{"formula": "Ba7S3F8", "sg": "R-3m", "case": "(0001) surface, against: CdTe", "xc": "band alignment (HSE06, as a correction to r²SCAN+rVV10)", "HSE06 conduction band offset relative to CdTe for the most stable surface [eV]": 3.65, "hybrid-functional (HSE06) hole barrier ΔE_v from CdTe for the most stable surface [eV]": -0.74, "minimum band offset relative to CdTe (HSE06) [eV]": -0.74}
{"formula": "CaMg2Mn2(CN2)5", "sg": "C2/m", "case": "(51-1) surface, against: CdTe", "xc": "band alignment (HSE06, as a correction to r²SCAN+rVV10)", "HSE06 conduction band offset relative to CdTe for the most stable surface [eV]": 2.87, "hybrid-functional (HSE06) hole barrier ΔE_v from CdTe for the most stable surface [eV]": -0.59, "minimum band offset relative to CdTe (HSE06) [eV]": -0.59}
{"formula": "rhombohedral F2HLiMg10O10 (0001)", "sg": "R-3m", "case": "against: CdTe", "xc": "band alignment (HSE06, as a correction to r²SCAN+rVV10)", "HSE06 conduction band offset relative to CdTe for the most stable surface [eV]": 1.37, "hybrid-functional (HSE06) hole barrier ΔE_v from CdTe for the most stable surface [eV]": 3.47, "minimum band offset relative to CdTe (HSE06) [eV]": 1.37}